TPSS run on CsPOBrCl3 [P1] (remark: doubtful) finished: directional harmonic mean hole mass ⟨1/mh*⟩⁻¹ = 5.318 m0
MGGAC run on Al3P2As [Imm2] finished: directional harmonic mean hole mass ⟨1/mh*⟩⁻¹ = 0.426 m0
HSE06 run on HfTi2Os3Al6 [Imm2] (remark: doubtful) finished: directional harmonic mean hole mass ⟨1/mh*⟩⁻¹ = 0.482 m0
PBEsol run on CdZnSi2P4 [I-4] finished: directional harmonic mean hole mass ⟨1/mh*⟩⁻¹ = 0.334 m0, GH = 46.96 GPa, E_VRH = 119.4 GPa, elastic stiffness constant C11 = 131.8 GPa, elastic stiffness constant C12 = 62.59 GPa, elastic stiffness constant C13 = 67.65 GPa
AK13 run on Cs2TlCl3 [Immm] (remark: doubtful) finished: directional harmonic mean hole mass ⟨1/mh*⟩⁻¹ = 2.052 m0
optB88-vdW run on Li2TlAsI6 [R-3] finished: directional harmonic mean hole mass ⟨1/mh*⟩⁻¹ = 0.435 m0, GH = 7.25 GPa, E_VRH = 18.50 GPa, elastic stiffness constant C11 = 31.42 GPa, elastic stiffness constant C12 = 10.52 GPa
LDA run on cubic perovskite BaSiO3 [Pm-3m] (remark: doubtful) finished: directional harmonic mean hole mass ⟨1/mh*⟩⁻¹ = 0.630 m0
r2SCAN+D3(BJ) run on Sr2GeN2F2 [P-3m1] (remark: doubtful) finished: directional harmonic mean hole mass ⟨1/mh*⟩⁻¹ = 3.905 m0
PBEsol run on PbZn3Te4 [R3m] finished: directional harmonic mean hole mass ⟨1/mh*⟩⁻¹ = 0.411 m0
vdW-DF run on SrIn2PbCl6 [R3] finished: directional harmonic mean hole mass ⟨1/mh*⟩⁻¹ = 3.382 m0
r²SCAN run on InAlSe2 [C2/c] finished: directional harmonic mean hole mass ⟨1/mh*⟩⁻¹ = 0.476 m0, GH = 11.39 GPa, E_VRH = 28.77 GPa, Poisson's ratio (Hill) = 0.263, polycrystalline longitudinal sound velocity = 2.789 km/s
r²SCAN run on SrCaAuSb [F-43m] finished: directional harmonic mean hole mass ⟨1/mh*⟩⁻¹ = 0.122 m0, GH = 22.66 GPa, E_VRH = 58.13 GPa, elastic stiffness constant C11 = 95.69 GPa, elastic stiffness constant C12 = 19.00 GPa
r²SCAN run on Li2ThGeS4 [P2/m] finished: directional harmonic mean hole mass ⟨1/mh*⟩⁻¹ = 0.397 m0, maximum zone-centre vibrational frequency of the computational cell = 308.9 1/cm
PBEsol run on LiZn2InSe4 [I-42m] finished: directional harmonic mean hole mass ⟨1/mh*⟩⁻¹ = 0.313 m0, GH = 19.81 GPa, E_VRH = 52.21 GPa, elastic stiffness constant C11 = 62.17 GPa, elastic stiffness constant C12 = 39.44 GPa
BEEF-vdW run on Li3AsSe3S [Cm] finished: directional harmonic mean hole mass ⟨1/mh*⟩⁻¹ = 1.205 m0
v2-sregTM run on As2SSe2 [R-3m] finished: directional harmonic mean hole mass ⟨1/mh*⟩⁻¹ = 0.255 m0
PBEsol run on SrCa2In2As4 [C2/m] (remark: doubtful: the gap is so narrow that the bands may be inverted) finished: directional harmonic mean hole mass ⟨1/mh*⟩⁻¹ = 0.205 m0
r2SCAN-L run on LiCdSeI [R3m] finished: directional harmonic mean hole mass ⟨1/mh*⟩⁻¹ = 0.399 m0
BLYP run on YGeNO2 [Imma] finished: directional harmonic mean hole mass ⟨1/mh*⟩⁻¹ = 0.740 m0
PBEsol run on OsTeSe [Pmn21] finished: directional harmonic mean hole mass ⟨1/mh*⟩⁻¹ = 0.725 m0, GH = 86.78 GPa, E_VRH = 217.5 GPa, Poisson's ratio (Hill) = 0.253, polycrystalline longitudinal sound velocity = 4.952 km/s
LDA run on InAl4As4Sb [Imm2] finished: directional harmonic mean hole mass ⟨1/mh*⟩⁻¹ = 0.176 m0
PBEsol run on Al4AsSb3 [P-4m2] finished: directional harmonic mean hole mass ⟨1/mh*⟩⁻¹ = 0.181 m0, GH = 30.64 GPa, E_VRH = 78.07 GPa, elastic stiffness constant C11 = 104.7 GPa, elastic stiffness constant C12 = 25.27 GPa
HISS run on CsYIn2Cl6 [R3] finished: directional harmonic mean hole mass ⟨1/mh*⟩⁻¹ = 1.567 m0, elastic stiffness constant C11 = 18.25 GPa, elastic stiffness constant C12 = 16.87 GPa, elastic stiffness constant C13 = 9.04 GPa, elastic stiffness constant C33 = 11.77 GPa, elastic stiffness constant C44 = 4.39 GPa
AM05 run on BaSrBiInS5 [Cmc21] finished: directional harmonic mean hole mass ⟨1/mh*⟩⁻¹ = 0.812 m0